| Formula | Symmetry | Method | CIE L* | a* value | Yellowness (b*) | CIELAB chroma C* |
|---|---|---|---|---|---|---|
| CrNi₆Zn | P4/mmm | DFT-r2SCAN | 88 | 0.00 | 4 | 4 |
| V₃W | Immm | DFT-r2SCAN | 79 | 0.00 | 2 | 2 |
| Y₄IrIn₃ | P4/mmm | DFT-r2SCAN | 76 | -2 | -2 | 3 |
| W₂Mn₃Co | R3̄m | DFT-r2SCAN | 81 | 0.00 | 1 | 1 |
| Ti₂Pd₃Pt | Cmmm | DFT-r2SCAN | 79 | 0.00 | 0.00 | 0.00 |
| SrCaZn₂In₂ | P3̄m1 | DFT-r2SCAN | 83 | -2 | 15 | 15 |
| Au₄In₃Sn₃ | P3m1 | DFT-r2SCAN | 90 | 1 | 2 | 2 |
| LaAuAsO | P4/nmm | DFT-r2SCAN | 59 | -4 | -16 | 16 |